Crystal & Symmetry & Case & Method & Remark & Result \\
\hline
reaction Pt(CH3)2(cod)* + H* → Pt(CH3)(cod)* + CH4* on Si-terminated PtSi(011) (axes b < a < c) & - & cod: 1,5-cyclooctadiene & rev-vdW-DF2 & - & d(Pt–C) at the transition state for the bond being cleaved 2.24 Å; C–H distance in the transition state, forming bond 1.78 Å; imaginary frequency of the transition state (magnitude, rigid slab) 785 cm^-1; net QTAIM charge on the adsorbate in the transition state -0.92 e; ZPVE correction to the forward barrier height 0.00 eV \\
GaN with 8.33% cation-site La doping in the layered-hexagonal (h-BN-type) phase, layers held planar & - & epitaxially strained to the (0001) plane of the wurtzite phase at +2% biaxial strain, single Ga44La4N48 SQS & r2SCAN meta-GGA & not checked against measurements & a 3.321 Å; c 5.083 Å \\
half-Heusler MgPtSb & F-43m & crystal structure from r2SCAN & r²SCAN+SOC + Boltzmann transport with a constant mean free path & the same calculation in r2SCAN missed its lab check & Hall carrier density at 295 K from the absolute value of the average Hall coefficient 2.35 ×10²² cm⁻³; Hall mobility μH at 295 K per nanometer of mean free path 2.13 cm2/V·s \\
the reactant complex of the gas-phase reaction RuCp2 + Si(OH)3(Si(OH)3) → Ru(Si(OH)3)Cp + Si(OH)3(cyclo[CHCHCHCHCH]) & - & singlet; second reactant: a molecular model of an oxygen vacancy, which is an Si-Si bond; surface modeled: silica & PW6B95-D3(BJ)//ωB97X-D3(BJ) & not checked against measurements & ΔH(298 K) relative to separated reactants -43.8 kJ/mol \\
AlN(0001) surface with 75% of the surface Al sites terminated by OH and 25% by H2O & - & band of the O-H stretch of OH bonded to Al (2 modes per cell), computational cell 1.0 nm² in area & r²SCAN+rVV10 & the slab has an unscreened polarization field; noisy force constants & intensity-weighted average harmonic wavenumber 3784 cm^-1; band position with Morse anharmonic correction 3596 cm^-1; harmonic vibrational frequency upon H-to-D isotopic substitution 2754 cm^-1 \\
the gas-phase dissociation IrF3(NH2) → IrF2(NH2) + F & - & - & CCSD(T)//ωB97X-D3(BJ) & not checked against measurements & energy required to break the bond at T = 0 K 3.47 eV \\
the reaction SiFI* → SiF* + I* on Si-terminated tetragonal WSi2(112) & - & - & harmonic transition-state theory on r²SCAN+rVV10//rev-vdW-DF2 & the same calculation in rev-vdW-DF2 missed its lab check on barriers; the surface itself rearranges; the saddle is mainly another motion than the bond's breaking & 300 °C reverse rate constant per site at unit coverages, log10(k/s⁻¹) 9.0 \\
pristine β-Si3N4(0001) & - & C atom (bonded to 2 H, C and S) of intact adsorbed EtSH, coverage 0.67 × 10¹⁴ cm⁻² & r²SCAN on r²SCAN+rVV10 geometries & the surface is metastable, as it has a lower form; at best metastable, as a reacted form is lower & ground-state Bader charge of C -0.09 e; q_Bader(C) with the core hole (hole charge included) -1.06 e; adsorbate Bader electron gain in the core-hole state (overstates charge transfer) 0.24 \\